Q: What does r²SCAN give for Pd3CoSi4 [Pm] (remark: doubtful: it includes the strain energy of another functional's geometry)?
A: The formation energy is -0.48 eV per atom.

Task: estimate the rigid-ion Morse (force field) result for Al3ScO6 [R3] (uniaxial strain ε = +3.6% along [0001]).
Answer: volume 9.4 Å³ per atom

Task: estimate the PBE result for PdCoSi2 [P4mm].
Answer: volume 12.9 Å³ per atom

Task: estimate the PBEsol result for ordered ZnSe0.5Te0.5 [P2].
Answer: formation energy -0.38 eV per atom

Q: What does r²SCAN give for CrSO4 [Pnma]?
A: The net magnetic moment is 0.00 μB per atom.

Q: What does PW91 give for SnNiCu2 [F-43m]?
A: The calculated band gap is 0.00 eV.

Task: estimate the PBE result for SnGeSb4Se8 [P2/m].
Answer: density of states within about 0.4 eV of the Fermi level 0.442 states/eV per atom

Task: estimate the r²SCAN result for AlCuPtNi [F-43m] (remark: doubtful: it includes the strain energy of another functional's geometry).
Answer: formation energy -0.47 eV per atom